Simulation summary

r2SCAN with HSE06 band edges gives a Cl(O) center in scheelite-type barium molybdate (I4₁/a, No. 88) (growth conditions most conducive to defect formation) an E_form at the VBM (q = +1) of -1.68 eV, an E_form at the VBM (q = 0) of 1.95 eV and an E_form at the VBM (q = -1) of 7.71 eV. r2SCAN with HSE06 band edges predicts that a Zr(Pr) center in Pr₂O₂Te (praseodymium oxytelluride) (I4/mmm, No. 139) (remark: further charges may be stable; 4f levels left out) has a (+/0) level relative to the valence band maximum of 1.61 eV and a (+/0) level's depth below the conduction band minimum of 0.75 eV. DFT-r2SCAN predicts that Al(Ga)-Vac(Ga) in beta-gallium(III) oxide (remark: Al_Ga–v_Ga can rearrange into a lower defect) has a (0/−) level relative to the valence band maximum of 0.53 eV. DFT-r2SCAN predicts that the (100) surface of Sr2CuF6 (Cmce) (ending in half a plane of Cu over 2 F) has a local magnetic moment of the topmost Cu atoms of 0.73 Bohr magnetons. DFT-r2SCAN predicts that a Vac(Zn)⁰ center in ordered Ba₀.₅Sr₀.₅Zn₂ (Immm, No. 71) (zinc chemical potential at its upper limit) has an E_f of 0.7 eV. r2SCAN+rVV10 gives a (1 0 1) slab of Ca₂As (I4/mmm, No. 139) (outermost layer Ca, subsurface Ca and As) a work function φ of 2.5 eV. DFT-r2SCAN gives a (0 0 1) slab of WGe₂ (tungsten digermanide) (I4/mmm, No. 139) (outermost layer Ge, subsurface W) a work function φ of 4.6 eV. r2SCAN with HSE06 band edges predicts that a Li(Ca) center in dolomite (calcium magnesium carbonate) (growth conditions most conducive to defect formation) (remark: further charges may be stable) has a defect formation energy at mid-gap of -0.36 eV.